DFT results

* GeLi₃ (Immm): DFT-PBEsol (remark: doubtful) volume 14.9 Å³ per atom
* ZnCdS2 (Pm): DFT (r2SCAN) volume 22.3 Å³ per atom